When the As1 Ga1 In1 N1 (112̄0) surface (P3m1, No. 156) (thickness t = 7.5 Å) is calculated with DFT-PBEsol, the computed minimum direct band gap is 0.581 eV.